Calculated properties

HSE06+D3(BJ) run on Sn2Se3Te [Pm], neutral Se-on-Te antisite, 24-atom cell finished: computed widest band gap in the vicinity of the Fermi level = 0.710 eV, computed energy gap between occupied and unoccupied states = 0.710 eV
mBEEF run on TiTa6Nb2 [P-3m1, #164], (11-20) surface plane, 9.2 Å thick finished: work function φ = 4.7 eV